compound	symmetry	case	method	remark	result
amorphous phase of In-Ga-Zn-O with 2:1:2 cation stoichiometry	-	In atom (bonded to 5 O at 2.09 to 2.16 Å), sample 1, generated by quenching, no defect introduced	LAK on r²SCAN geometries	such values missed their lab check, which had only other elements; a learned potential made the glass; the sign means little, as η is near 1	quadrupole coupling C_Q of ¹¹⁵In -158 MHz
surface reaction Si2H6(ads) + Cl(ads) → SiH3SiH2(ads) + HCl(ads) on Si-terminated PtSi(011) (lattice parameters b < a < c)	-	-	harmonic transition-state theory on optB88-vdW//rev-vdW-DF2	the same calculation in rev-vdW-DF2 missed its lab check on barriers; only an estimate, as no saddle converged	log10 of the forward rate constant in s⁻¹ (200 °C, per site at unit coverages) 4.0; log10 of the forward rate constant in s⁻¹ (300 °C, per site at unit coverages) 5.4; log10 of the forward rate constant in s⁻¹ (400 °C, per site at unit coverages) 6.3; log10 of the backward rate constant in s⁻¹ (300 °C, per site at unit coverages) 10.4
monoclinic SrAs3	C2/m	structure relaxed with r2SCAN, axes chosen so that a > b > c	r²SCAN + spin-orbit coupling + Boltzmann transport with a constant mean free path	not checked against measurements; without dispersion, so weakly bound layers or chains may lie too far apart; its Fermi surface is small, so slight doping could change this greatly	transverse orbital magnetoresistance Δρ/ρ (averaged over three axes, with field times mean free path at 100 T nm) 6.9 %; transverse orbital magnetoresistance Δρ/ρ (averaged over three axes, with field times mean free path at 1000 T nm) 260 %; longitudinal orbital magnetoresistance Δρ/ρ (averaged over three axes, with field times mean free path at 100 T nm) 2.8 %; longitudinal orbital magnetoresistance Δρ/ρ (averaged over three axes, with field times mean free path at 1000 T nm) 28 %
gas-phase electron-impact dissociative ionization e + HfCl3(O2CH) → HfCl3⁺ + O2CH + 2e	-	-	r²SCAN-D4//ωB97X-D3(BJ)	not checked against measurements	thermochemical threshold energy at 0 K 13.10 eV
NH3 on Al/Sc-terminated Al3Sc(111)	-	-	rev-vdW-DF2	this method missed its lab check on binding energies	harmonic free energy of adsorption at 10 Pa (200 °C) 0.07 eV; harmonic free energy of adsorption at 10 Pa (300 °C) 0.28 eV; harmonic free energy of adsorption at 10 Pa (400 °C) 0.49 eV
C	Fd-3m	in uniaxial strain normal to (100), lateral lattice held	r²SCAN	-	distance between the C-C neighbours that the load stretches most (at 15% tensile strain) 1.622 Å; distance between the C-C neighbours that the load stretches most (at 18% tensile strain) 1.639 Å; distance between the C-C neighbours that the load stretches most (at 21% tensile strain) 1.656 Å; distance between the C-C neighbours that the load stretches most (at 24% tensile strain) 1.673 Å; distance between the C-C neighbours that the load stretches most (at 27% tensile strain) 1.691 Å; distance between the C-C neighbours that the load stretches most (at 30% tensile strain) 1.709 Å
clean W(110) surface	-	tetrakis(dimethylamido)hafnium adsorbed on a full inhibitor layer of trichloro(propyl)silane (bound by Si(nPr)Cl3 → SiC3H7* + 3 Cl*; 1.3 per nm²), slab cell with a surface area of 1.48 nm²	r²SCAN+rVV10	not checked against measurements; the inhibitors move aside, over an unknown barrier	molecular adsorption energy (negative if bound) -1.56 eV
amorphous In-Ga-Zn oxide (In:Ga:Zn = 1:3:2)	-	Zn atom (bonded to 5 O; to 4 O without the defect; 2.67 Å from the defect) at interstitial H (charge -1; as a hydroxyl; nearest metals Ga at 2.4 Å, Zn at 2.7 Å, Ga at 2.9 Å, In at 3.1 Å and In at 3.2 Å)	r²SCAN	not checked against measurements; a learned potential made the glass; metals trap two of the electrons, and in HSE06 such forms are almost never as stable as charge +1; includes a lasting rearrangement of the glass; without the cell's charged background, about 0.2 eV higher per unit of positive charge; with the core hole its sign may differ	initial-state Zn 1s binding-energy shift (relative to its element's mean in the defect-free film) -0.52 eV; initial-state Zn 1s binding-energy shift (relative to the same atom without the defect) -0.46 eV
Si0.5Ge0.5(100)-(2×1), with one H on each dimer atom	-	reaction Ge-H* + SiMe3(NMe2) → Ge-SiMe3* + HNMe2 (SiMe3(NMe2) = (dimethylamino)trimethylsilane), 1.22 nm² cell	optB88-vdW//r²SCAN+rVV10	not checked against measurements; one random arrangement of the alloy	reaction energy (from the separated reactants to the adsorbed products) -0.57 eV; reaction energy (from the separated reactants to the separated products) -0.18 eV; desorption energy of the gaseous product 0.40 eV
reaction Ir(EtCp)(cod)(g) + 81/2 N2O(g) → Ir(s) + 15 CO2(g) + 81/2 N2(g) + 21/2 H2O(g)	-	cod: 1,5-cyclooctadiene	ωB97M(2) with measured sublimation enthalpies	the same calculation in ωB97M-V missed its lab check	reaction enthalpy at 298 K -122.49 eV
aqueous cleavage of the Ga-O bond of [Ga(OH)3-OSi(OH)3]⁻ (a cluster model of a silicate of Ga) by HF with H3O⁺	-	3 additional explicit water molecules, 1 M preassociated etchant, incoming ligand binds to the metal first	PBE0-D3(BJ)/SMD//B3LYP-D4	this method missed its lab check; the metal has fewer neighbors than in many solids, so may react far more easily than its film; the metal may hold too few waters; ωB97M-V's barriers on metals are below measured ones; forms with a further bridge, which can be much lower, were left out	Gibbs energy barrier at 25 °C (largest rise from the reactants or any minimum reached first) 30.3 kJ/mol; log10 of the Eyring rate per bond in s⁻¹ (25 °C, 1 mol/L of preassociated etchant) 7.5
InP	F-43m	coherent twin boundary on (111), a rotation twin	LDA on r²SCAN geometries	-	step in an electron's potential energy across the fault (going towards the cation face) 0.008 eV
amorphous SiBCN network in which 8% of the atoms are hydrogen (simulation cell Si28B24N54C8H10)	-	reaction Si-N + NH3 → Si-NH2 + H-N of one molecule with one Si-N bond, minimum from a search over such bonds	rev-vdW-DF2 on r²SCAN+rVV10 geometries	the same calculation in r2SCAN+rVV10 missed its lab check on reaction energies; the glass is a bond-switching model; this glass's gap and easiest reactions may be those of defects	reaction energy (from the free gas and the empty glass, negative if favourable) -1.41 eV
isolated neutral Be–Pd atom pair	-	lowest-lying state found, classical elastic scattering, repulsive part of the interaction, vs. relative kinetic energy	scalar-relativistic PBE0	not checked against measurements	momentum-transfer cross section (at 100 eV) 2.19 Å²; momentum-transfer cross section (at 300 eV) 1.22 Å²; momentum-transfer cross section (at 1000 eV) 0.544 Å²; momentum-transfer cross section (at 3000 eV) 0.230 Å²
gaseous CuCl(PMe3)	-	name: chloro(trimethylphosphine)copper	ωB97M-V without VV10//ωB97X-D3(BJ)	-	dipole moment 9.27 D
reaction AlH(CH3)2* + TaF5* → AlH(CH3)2F* + TaF4* on the Al-terminated Al3Ta(110) surface	-	-	r²SCAN+rVV10//rev-vdW-DF2	the same calculation in rev-vdW-DF2 missed its lab check	activation barrier from the separately adsorbed reactants 0.80 eV
second transition state in the aqueous cleavage of the Si-O bond of Si(OH)3-OSiH3 (a cluster model of SiO2) by water (helped by NH4⁺)	-	3 further explicit waters, etchant at 1 mol/L, associative path; at this point: H transfer	B3LYP-D4/C-PCM	-	Si-O distance (bond to the leaving group) 1.862 Å; magnitude of the imaginary frequency 574 cm-1
hydroxylated (101) face of α-cristobalite (SiO2) bearing 4.9 Q³ silanols per nm²	-	etch step (*O)3SiF + MeOH(g) → (*O)2SiF(OCH3) + *OH (MeOH breaking the Si-O back bond), 1.63 nm² slab model	transition-state theory on RPBE//r²SCAN+rVV10	r2SCAN+rVV10 missed its lab check on barriers; a higher saddle may lie on the way	log10 of the rate of crossing the barrier in s⁻¹ (from the gas at 1 Torr, per free site, 250 °C) -13.6; log10 of the rate of crossing the barrier in s⁻¹ (from the gas at 1 Torr, per free site, 600 °C) -7.4; log10 of the rate constant of crossing the barrier in s⁻¹ (from the adsorbed state, 25 °C) -18.8; log10 of the rate constant of crossing the barrier in s⁻¹ (from the adsorbed state, 250 °C) -5.5; log10 of the rate constant of crossing the barrier in s⁻¹ (from the adsorbed state, 600 °C) 1.5
4H-SiC	P63mc	Sc on Si's site next to interstitial C, 4H polytype, charge -1, Cs symmetry, local vibrational mode: the 2nd highest of 3, mainly a stretch of Si-C	HSE06 at r²SCAN's lattice	may lie within the host's longitudinal optical band	harmonic wavenumber 991 cm-1
rhombohedral BaTiO3	R3m	interstitial Al	HSE	this charge state isn't settled	distance from the Al atom to its nearest neighbour, O (charge +3) 1.79 Å; distance from the Al atom to its nearest neighbour, O (charge +2) 1.79 Å
free-standing wz-AlN(0001) (bulk space group P6_3mc, thickness of 6 cation layers)	-	(2×2) surface cell of 33 Å², Cl⁻ added to the positive face and H⁺ to the negative face, 2 of each	r²SCAN+rVV10	not checked against measurements	mean bond length in cation layer 1 (counted from the polarization's positive face) 1.925 Å; mean bond length in cation layer 2 (counted from the polarization's positive face) 1.866 Å; mean bond length in cation layer 3 (counted from the polarization's positive face) 1.868 Å; mean bond length in cation layer 4 (counted from the polarization's positive face) 1.870 Å; mean bond length in cation layer 5 (counted from the polarization's positive face) 1.868 Å; mean bond length in cation layer 6 (counted from the polarization's positive face) 1.858 Å
gaseous Zn(MeCp)2	-	-	PBE0-D3(BJ)	-	dipole moment 1.57 D; HOMO energy -5.69 eV; theoretical HOMO-LUMO gap 5.12 eV; zero-point energy 580.8 kJ/mol; standard entropy at 298 K 495 J/(mol K); harmonic wavenumber of the strongest infrared band 802 cm-1
clean Si(001)-2×1, strained by +3.0% in its plane	-	reaction GeH4(g) → GeH3* + H* (dissociative adsorption) at the two atoms of one dimer (bare Si and bare Si), 2.51 nm² cell	transition-state theory on RPBE//r²SCAN+rVV10	r2SCAN+rVV10 missed its lab check on barriers	log10 of the rate of crossing the barrier in s⁻¹ (from the gas at 1 Torr, per free site, 400 °C) 0.7; log10 of the rate of crossing the barrier in s⁻¹ (from the gas at 1 Torr, per free site, 600 °C) 1.2; log10 of the rate of crossing the barrier in s⁻¹ (from the gas at 1 Torr, per free site, 800 °C) 1.6; log10 of the rate of crossing the barrier in s⁻¹ (from the gas at 1 Torr, per free site, 1000 °C) 1.9
one additional F atom incorporated in an amorphous Ti35Si22N43 matrix	-	averaged over structural models, ZPE neglected	RPBE on rescaled r²SCAN geometries	not checked against measurements; for H in metallic glasses such barriers are mostly above the measured ones; a learned potential made the glass	activation energy of permeation (per atom, from F2 gas) -1.36 eV
amorphous InGaZnO4 of low density (5.53 g/cm³)	-	O atom (bonded to 2 In and 1 Zn; 2.96 Å from the defect) at an O vacancy holding one H (charge -1; as H on metal; the missing O was bonded to 4 In; nearest metals In at 1.9 Å, In at 2.0 Å, In at 2.5 Å, In at 2.7 Å and Ga at 3.6 Å)	HSE06 on r²SCAN geometries	such values missed their lab check; a learned potential made the glass; metals trap two of the electrons, and in HSE06 such forms are almost never as stable as charge +1; includes a lasting rearrangement of the glass	quadrupole coupling C_Q of ¹⁷O 5.39 MHz
hydrogenated amorphous silicon carbon nitride (SiCN:H) with 21 at.% H (model composition Si46N32C26H28)	-	one NH3 molecule, static geometry at the minimum-energy site of one simulation cell, centre 0.46 Å from the closest atom of the guest-free glass, closest contact H···N = 1.43 Å	r²SCAN+rVV10	the glass is a bond-switching model; bonds of the glass change; for the intact gas, which may also react with the glass; counted from a lower form of the glass	Bader charge of the molecule -0.13 e; longest bond length in the molecule 1.139 Å; largest displacement of an atom of the glass 2.61 Å; strain energy of the glass 1.41 eV
diamond-cubic Ge	Fd-3m	vacancy of Ge next to interstitial F, net spin 0 μB at charge +1 and 1 μB at charge 0	r²SCAN	one charge would lose its carrier to a band; such values missed their lab check	relaxation energy (charge +1, from the geometry of charge 0) 0.06 eV; Huang Rhys factor (charge +1, from the geometry of charge 0) 7.0; effective phonon energy (charge +1, along the +1/0 configuration coordinate) 9 meV; relaxation energy (charge 0, from the geometry of charge +1) 0.08 eV; Huang Rhys factor (charge 0, from the geometry of charge +1) 9.1; effective phonon energy (charge 0, along the +1/0 configuration coordinate) 9 meV
amorphous Si3N4 surface with 4.3 NH2 nm⁻² and 4.3 NH nm⁻²	-	MoCl5 adsorbed on a full inhibitor layer of 1,2-ethanedithiol (bound by ethanedithiol + NH2* → C2H5S2* + NH3; 3.4 per nm²), less one molecule per cell,, at a gas pressure of 10 Pa, in a 1.16 nm² simulation cell	transition-state theory on HSE06-D3(BJ)//r²SCAN+rVV10	not checked against measurements; one patch of a glass that a learned potential made; the reference layer relaxed to a lower form; the slab has a lower form; with estimated vibrations	log10 of the equilibrium fractional coverage by the intact molecule, ignoring reactions (400 °C) -3.3
CuCl2 (001) surface	-	ligand transfer Cl* + HCOOH → HCOO* + HCl, which hands HCOO to a top Cu atom (originally bonded to 4 Cl), A = 1.67 nm² per surface cell	rev-vdW-DF2//r²SCAN+rVV10	r2SCAN+rVV10 missed its lab check on barriers; a lower magnetic state may exist; its electronic state is in doubt; the saddle may be that of another motion	activation barrier (from the adsorbed state) 1.81 eV; transition-state energy (relative to the separated reactants) 1.61 eV; reverse barrier (from the adsorbed products) 1.05 eV; overall barrier (largest rise from any state to a later one, desorption included) 1.81 eV
the aqueous equilibrium [VOF(H2O)4]⁺ + F⁻ ⇌ [VOF2(H2O)3] + H2O	-	-	ωB97M-V/SMD//B3LYP-D4 with no outer waters	this method missed its lab check; the method's mean absolute error on like measurements is 8.1 log units	log10 of the binding constant at 25 °C 18.8; standard Gibbs energy of reaction at 25 °C -107.3 kJ/mol
reaction CO2* → CO* + O* on Si-terminated CoSi2(111) precovered with 3.6 CO per nm²	-	lateral cell area: 1.12 nm²	RPBE//rev-vdW-DF2	-	activation barrier from the adsorbed reactant 0.70 eV; reverse activation barrier from the separately adsorbed products 0.34 eV; energy of the transition state less that on the clean surface, both relative to the gas -0.05 eV
the coincidence interface of Mo(110) with bcc Ta(110)	-	matched at 9:8 surface cells, rotated by 19.5°, Ta strained by 1.1% and 1.1%	r²SCAN+rVV10	the same calculation in r2SCAN missed its lab check; an idealized interface; a lower structure may exist; an atom of the conductor has entered the other material	work of adhesion 5.64 J/m²; work of separation (each face keeping its interfacial atoms) 5.94 J/m²